DFT results

a free-standing Hf$_{0.5}$Zr$_{0.5}$O$_{2}$ slab (parent phase: polar orthorhombic Pca21, orientation: (111), cation layers: 3) (polarization along the c axis, alternating Hf/Zr layers, coverage of 4 H$_{2}$O per 45 Å² on each surface) was studied in PBEsol on r²SCAN+rVV10 geometries (remark: not checked against measurements; some molecules are loosely bound and turn easily; sensitive to the arrangement of H), where its vacuum level difference between the polar faces (positive minus negative) equals -2.26 eV.
Within LDA on r²SCAN+rVV10 geometries, a free-standing HfO$_{2}$ slab (parent phase: polar orthorhombic Pca21, orientation: (011), cation layers: 8) (2 adsorbed H$_{2}$O per face in a 37 Å² cell, negative face given 1 H⁺ taken from the positive face, polar direction c) (remark: not checked against measurements; sensitive to the arrangement of H) is found to have a vacuum level difference between the polar faces (positive minus negative) of 1.20 eV.
Within r²SCAN+rVV10, a free-standing ZrO$_{2}$ slab (parent phase: polar orthorhombic Pca21, orientation: (001), cation layers: 6) (polar c axis, 1 H$_{2}$O adsorbed on each surface per 27 Å² cell, surfaces labeled by the as-cut polarization) (remark: not checked against measurements; the film left that phase as it relaxed, and what it became depends on the search; sensitive to the arrangement of H) is found to have a vacuum level difference between the polar faces (positive minus negative) of -0.10 eV.